r2SCAN+rVV10 run on LaCu3Sb2 (P2_1/m, no. 11) finished: density = 7.75 g/cm^3, signed distance to the hull of all other phases (positive above) = 59 meV/atom, crystal binding energy relative to isolated atoms = 4.21 eV atom⁻¹, density of states at the Fermi level = 0.28 per eV per atom
r2SCAN run on P3N5 (P2_1/c, no. 14) finished: density = 2.99 g/cm^3, crystal binding energy relative to isolated atoms = 4.66 eV atom⁻¹ [lab value: P3N5 (α): density = 2.77 g/cm³]